PBEsol on HSE06 geometries predicts that a vacancy of Si next to interstitial Li in diamond cubic Si (Fd-3m) (charge +1, spin 1, about Cs symmetry, nucleus: Si with 4 Si at 2.36 to 2.37 Å, 3.68 Å from the atom with the most spin, mean of 2 alike) (remark: the isotropic part lacks core polarization) has a ²⁹Si isotropic hyperfine coupling constant of -8.99 MHz and an anisotropic ²⁹Si hyperfine constant b (A∥ = a + 2b) of -2.11 MHz. HSE predicts that a vacancy of C next to a vacancy of Si in 3C-SiC (F-43m) (3C polytype, charge +1, spin 3/2, about C3v symmetry, nucleus: Si with 4 C at 1.84 to 1.89 Å, 1.84 Å from the atom with the most spin, mean of 6 alike) (remark: a state with opposed spins is lower; not HSE06's ground state; the isotropic part lacks core polarization) has a ²⁹Si isotropic hyperfine coupling constant of 10.9 MHz and an anisotropic ²⁹Si hyperfine constant b (A∥ = a + 2b) of 0.21 MHz. r2SCAN on HSE06 geometries gives the V(Si)–As(Si) complex in alpha-quartz SiO2 (charge 0, spin 1/2, about C1 symmetry, nucleus: Si with 4 O at 1.60 to 1.62 Å, 3.6 Å from the atom with the most spin) (remark: the isotropic part lacks core polarization) a ²⁹Si isotropic hyperfine coupling constant of -0.16 MHz and an anisotropic ²⁹Si hyperfine constant b (A∥ = a + 2b) of -0.29 MHz. r2SCAN on HSE06 geometries predicts that a Fe(i) center in beta-Si3N4 (charge 0, spin 1, about S6 symmetry, nucleus: Si with 4 N at 1.73 to 1.74 Å, 3.46 Å from the atom with the most spin, mean of 6 alike) (remark: the isotropic part lacks core polarization) has a ²⁹Si isotropic hyperfine coupling constant of 3.74 MHz and an anisotropic ²⁹Si hyperfine constant b (A∥ = a + 2b) of -0.46 MHz.